Calculated properties

Within HSE06 ΔSCF on r²SCAN geometries, the V_P-Zn_Ga complex in zinc-blende gallium phosphide (charge 0, atom: Ga with 3 P at 2.39 to 2.47 Å and 1 Ga at 3.07 Å, 2.0 Å from the defect) (remark: such values missed their lab check, which had only other elements; one k-point can split like atoms by about 0.3 eV) is found to have a ΔBE(Ga 2p) vs. defect-free bulk of -0.12 eV.

iodine adatom on the Ru(0001) surface precovered with 1.3 ethylbenzene per nm² (1.59 nm² cell, PhEt: ethylbenzene) was studied in rev-vdW-DF2 (remark: this method missed its lab check on clean surfaces), where its energy of adsorption (negative = exothermic) equals -3.54 eV.

Within r²SCAN molecular dynamics, the recoil ejection of HfBr3 from the surface of amorphous HfO2 with 6.7 OH per nm², then modified (OH replaced by Br: 6.7 per nm²) (kick along the outward normal to the group HfBr3 as a whole with ligands that it shared with its neighbours, which has 2 Hf-O and 1 Br-Hf bonds to the surface and whose Hf lies 2.07 Å below the highest atom, 1.19 nm² cell at 0 K, one trajectory after a recoil of 10.58 eV, the departing fragment being the kicked atoms with any ligands that hung on them, less any that have broken away) (remark: a learned potential made the glass) is found to have a rise of the departing fragment at 26.04 fs of 0.56 angstrom, a rise of the departing fragment at 50.04 fs of 1.01 angstrom, a rise of the departing fragment at 80.04 fs of 1.53 angstrom, a rise of the departing fragment at 113.04 fs of 2.03 angstrom, a rise of the departing fragment at 149.04 fs of 2.52 angstrom and a rise of the departing fragment at 191.04 fs of 3.02 angstrom.

Within r²SCAN on HSE06 geometries, the Hg_Si defect in beta-silicon nitride (charge -3, spin 1/2, about Cs symmetry, nucleus: Hg with 3 N at 2.21 to 2.42 Å, part of the defect and with the most spin) (remark: this charge is never the stable one) is found to have a local spin population from Voronoi analysis of 0.445 electrons.

Y diffusing by the vacancy mechanism in titanium diboride (P6/mmm, No. 191) (on the Ti sublattice, in a pair with one Ti vacancy) was studied in r²SCAN (remark: this method missed its lab check; may not be converged with the cell's size), where its activation energy of diffusion at a fixed vacancy concentration equals 5.95 eV.

Within HSE06, S_Si–H complex near the interface of HfO2/SiO2 on Si0.75Ge0.25(001) strained to Si (2.5 Å beneath interface 1 in Si0.75Ge0.25, upper (001) Si0.75Ge0.25–SiO2 interface) (remark: one site in one model; this method missed its lab check) is found to have an isotropic 29Si hyperfine splitting constant of the atom bearing the most spin density, in the 0 charge state of -367.4 MHz.

Within r²SCAN, Ta at the coincidence-site interface formed by joining Cu(111) to Ti(0001) (solute on the most compressed Cu site, 1 solute per 0.66 nm², 4:3 surface-cell match, 30° rotation, Ti strained -0.6% and -0.6%) (remark: not checked against measurements; an idealized interface, with no sites tried inside the Ti) is found to have a segregation energy from substitutional solution in bulk copper (negative when the solute is bound) of -0.07 eV.

SiH4* → SiH3* + H* on Cl-precovered, Si-terminated tetragonal WSi2(112) (8.0 Cl/nm²) (surface cell area 1.24 nm²) was studied in harmonic transition-state theory on RPBE//rev-vdW-DF2 (remark: the layer has a lower arrangement that the search missed; the surface itself rearranges; counts from the reactant's rearranged layer; may include a further rebuilding of the surface), where its log10 of the probability of reaction per impinging gas molecule at 300 °C, provided the layer does not block it equals -23.9.

Within DD-RSH-CAM, interstitial Cu in GaAl3P4 (P-43m) (an ordered alloy) (remark: this charge state isn't settled) is found to have a shortest Cu–P separation, defect charge +1 of 2.39 angstrom and a shortest Cu–P separation, defect charge 0 of 2.41 angstrom.

Within RPBE//r²SCAN+rVV10, the etch step NF3(g) → F (on 1 Zn) + F (on 2 Zn) + NF (on 1 O), with the surface's Zn-O formed, and Zn-O parted (NF3 breaking its N-F bond) on bare (10-10) surface of wurtzite ZnO (1.34 nm² surface cell) (remark: not checked against measurements) is found to have an adsorption energy E_ads before reaction (negative = exothermic) of 0.18 eV and an E_rxn (product minus isolated reactants) of -2.46 eV.

The F_O-C_O complex in HZO (Pc, No. 7) (polar orthorhombic phase, Hf and Zr in alternate (001) planes, charge -2, spin 1/2, on the O site with 1 Hf and 2 Zr at a mean 2.11 Å and the O site with 2 Hf and 2 Zr at a mean 2.19 Å, about C1 symmetry, nucleus: O with 2 Hf at 2.13 to 2.18 Å and 2 Zr at 2.14 to 2.18 Å, 2.18 Å from the atom with the most spin) was studied in r²SCAN on HSE06 geometries (remark: in a test radical the isotropic part was over 25% off the all-electron value), where its ¹⁷O hyperfine coupling (A_xx + A_yy + A_zz)/3 equals -7.10 MHz and its anisotropic part b of the ¹⁷O hyperfine interaction (A∥ = a_iso + 2b) equals -6.53 MHz.

polar orthorhombic (Pca21) Hf0.5Zr0.5O2 with Sc on 6.25% of the cation sites and H on 3.12% of the anion sites (all stresses relaxed to zero, one SQS model Hf15Zr15Sc2O62H2, homogeneous (not domain-wall) switching with polar and spacer layers swapped) was studied in HSE06 on r²SCAN+rVV10 geometries (remark: another path to the same state is lower), where its calculated band gap E_g (at the transition state) equals 5.87 eV.

Within optB88-vdW//rev-vdW-DF2, the reaction Rh(MeCp)(chd)* → Rh(chd)* + (MeCp)* on Rh(111) precovered with 10.2 H per nm² (1.57 nm² cell, chd: 1,3-cyclohexadiene) (remark: the same calculation in rev-vdW-DF2 missed its lab check on clean surfaces' barriers; the path may rise further; only an estimate, as no saddle converged) is found to have an activation energy (E_a) relative to the adsorbed reactant state of 0.54 eV.

The recoil ejection of AlF from the surface of initially bare α-Al2O3(0001), then modified (O replaced by 2 F: 5.1 per nm²) (kick along the outward normal to the group AlF as a whole, which has 2 Al-O and 2 Al-F bonds to the surface and whose Al lies 1.15 Å below the highest atom, 1.37 nm² cell at 0 K) was studied in r²SCAN molecular dynamics (remark: not checked against measurements), where its estimated kinetic energy of outward center-of-mass motion of escaped AlF3 for a recoil of 8.863 eV equals 1.01 eV, its estimated kinetic energy of outward center-of-mass motion of escaped AlF3 for a recoil of 11.21 eV equals 2.58 eV and its estimated kinetic energy of outward center-of-mass motion of escaped AlF3 for a recoil of 16.59 eV equals 5.70 eV.

Within r²SCAN, Sn migration by the vacancy mechanism in PtAl2 (Fm-3m) (on Al's site, paired with a vacancy of Al) (remark: not checked against measurements) is found to have an impurity–vacancy binding energy (positive if attractive) of 0.25 eV.

Within r²SCAN+rVV10, monoclinic HfO2, space group P21/c, with Ca on 3.12% and Mo on 3.12% of cation sites (fully relaxed, single Hf30CaMoO64 SQS) is found to have an average Born effective charge of Ca of 2.55 e, an average Born effective charge of Hf of 5.16 e, an average Born effective charge of Mo of 6.33 e and an average Born effective charge of O of -2.56 e.